Simulation summary

1. amorphous HfO2 with 6.7 OH/nm², reaction O-H* + MoCl5 → O-MoCl4* + HCl at a full inhibitor layer of trimethoxy(propyl)silane (bound by Si(nPr)(OMe)3 + H* → SiC5H13O2* + CH4O; 2.5 per nm²), surface cell area 1.19 nm², p = 10 Pa: transition-state theory on optB88-vdW//r2SCAN+rVV10 (remark: not checked against measurements; from a constrained structure, not a true saddle; one patch of a glass that a learned potential made; the true top may be higher; with estimated vibrations) log10 of the rate constant of the reaction from the adsorbed state in s⁻¹ (400 °C) -3.2
2. bare TiN(100) slab, reaction [C6H5O]* + MoCl5 → Cl* + [C6H5O]MoCl4 at a full inhibitor layer of phenol (bound by phenol → C6H5O* + ½ H2; 5.6 per nm²), less one molecule per cell,, surface cell area 1.78 nm², p = 10 Pa: transition-state theory on rev-vdW-DF2//r2SCAN+rVV10 (remark: not checked against measurements; each molecule is taken to wait as the bound ion; from a constrained structure, not a true saddle; its electronic state is in doubt; the adsorbed precursor is ionized, so this holds only at about one per cell; the top may be a constrained point on the way into the layer; with estimated vibrations) log10 of the rate constant of the reaction from the adsorbed state in s⁻¹ (400 °C) -4.9